1. Bi2NiGaO6 in R3: DFT (r2SCAN) mean local plus induced spin moment per Ni atom 2.39 Bohr magnetons
2. BaZrI$_6$ in C2/m: r2SCAN+rVV10 ⟨q$_{Bader}$⟩(Ba) 1.53 e, ⟨q$_{Bader}$⟩(Zr) 2.05 e, ⟨q$_{Bader}$⟩(I) -0.60 e
3. KPbMnCl5 in C2/c: r2SCAN+U+rVV10 average Bader volume of K 22.9 Å³, average Bader volume of Pb 24.3 Å³, average Bader volume of Mn 14.3 Å³, average Bader volume of Cl 36.1 Å³
4. BiInTe in Pnma: r2SCAN shifted to the HSE06 gap with spin–orbit coupling refractive index for 589 nm light polarised parallel to the a-axis 5.01, refractive index along the b axis at 589 nm 3.83, RI at 589 nm (along c) 4.14
5. CoMn$_2$Br$_6$ in C2/m: r2SCAN+U+rVV10 nearest-neighbour bond length d(Co–Br) 2.54 Å, nearest-neighbour bond length d(Mn–Br) 2.62 Å
6. UNiGa in P$\bar{6}$2m: DFT (r2SCAN) average interband ε₂ between 800 and 2500 nm 41
7. AsI$_3$F$_6$ in P$\bar{1}$: r2SCAN+rVV10 conduction-band effective mass 4.50 m_e
8. Hf$_3$Zr$_2$In in Cmmm: DFT (r2SCAN) computed energy gap 0.0 eV
9. MnGe$_3$Br$_8$ in R$\bar{3}$m: r2SCAN+U+rVV10 band gap pressure coefficient -34.6 meV/GPa, computed band gap volume deformation potential 0.64 eV, computed dE_g^dir/d ln V 2.31 eV, volume scaling exponent of the magnetic moment 0.01, bulk modulus of elasticity 18.6 GPa
10. NiRh$_2$S$_4$ in Imma: DFT (r2SCAN) EFG V$_{zz}$ (Ni) -2.19 ×10²¹ V/m², η$_Q$(Ni) 0.47, Ni quadrupolar coupling constant C$_Q$ (absolute value) 8.58 MHz, highest-frequency Ni NQR line 4.44 MHz
11. TlFePaO$_5$ in P$\bar{1}$: r2SCAN+U ⟨q$_{Bader}$⟩(Tl) 1.15 e, ⟨q$_{Bader}$⟩(Fe) 1.85 e, ⟨q$_{Bader}$⟩(Pa) 2.99 e, ⟨q$_{Bader}$⟩(O) -1.20 e
12. C16H8F6O6S2 in P-1: r2SCAN+rVV10 conduction-band effective mass 2.80 m_e
13. TaVAl in Imma: DFT (r2SCAN) D(E$_F$) 0.65 per eV per atom
14. BaPtGe2 in Cmcm: DFT (r2SCAN) V/N 23 Å³/atom
15. La4ScZn5 in P4/mmm: DFT (r2SCAN) occupation n_5d per La atom 2.7, normalized first moment of the occupied La 5d projected density of states about E$_F$ -1.58 eV, occupation n_4f per La atom 0.2, normalized first moment of the occupied La 4f projected density of states about E$_F$ -0.97 eV, occupation n_3d per Sc atom 2.0, normalized first moment of the occupied Sc 3d projected density of states about E$_F$ -1.38 eV
16. CrTa$_2$O$_5$N in Cm: r2SCAN+U ⟨q$_{Bader}$⟩(Cr) 1.89 e, ⟨q$_{Bader}$⟩(Ta) 2.96 e, ⟨q$_{Bader}$⟩(O) -1.27 e, ⟨q$_{Bader}$⟩(N) -1.49 e
17. ordered CaPd$_2$Sb$_{1.5}$As$_{0.5}$ in P$\bar{4}$m2: DFT (r2SCAN) T$_{lum}$ (film thickness 10 nm) 53 %, energy width ΔE of the hyperbolic window 0.00 eV, average interband ε₂ between 800 and 2500 nm 40
18. Sr$_2$RhIr$_3$Sn$_4$ in P$\bar{4}$m2: DFT (r2SCAN) interband part of Im ε(ω) at a photon energy of 3 eV 7.5, interband part of Im ε(ω) at a photon energy of 5 eV 5.7
19. Ti$_3$Fe$_8$Ga in R3m: DFT (r2SCAN) net magnetization 1.2 μB/atom
20. AgInAl$_4$Te$_8$ in C2: r2SCAN+rVV10 effective electron mass at 2° to the a* axis 0.21 m_e, m$_e$* at 2° from c 0.26 m_e, electron effective mass along the b axis 0.33 m_e
21. ordered Cd$_{0.5}$Zn$_{0.5}$Te in I$\bar{4}$2d: hybrid DFT (HSE06) computed energy gap 1.9 eV
22. K3Ca2HgF9 in P-3m1: DFT (r2SCAN) conduction-band effective mass 1.00 m_e
23. V$_2$ZnC in P6$_3$/mmc: DFT (r2SCAN) nearest-neighbour bond length d(V–C) 2.00 Å, nearest-neighbour bond length d(V–Zn) 2.73 Å
24. AlAm$_2$TaO$_6$ in I4/m: DFT (r2SCAN) EFG V$_{zz}$ (Al) 0.116 ×10²¹ V/m², η$_Q$(Al) 0.00, Al quadrupolar coupling constant C$_Q$ (absolute value) 0.411 MHz, highest-frequency Al NQR line 0.123 MHz, EFG V$_{zz}$ (Ta) 0.48 ×10²¹ V/m², η$_Q$(Ta) 0.00